Task: estimate the the study of adsorption in HSE06+D4 (starting from r²SCAN+rVV10's structures) result for the (041) surface of IrPt4Cu9Ga2 (Cmmm).
Answer: C adsorption energy (HSE06+D4) 2.58 eV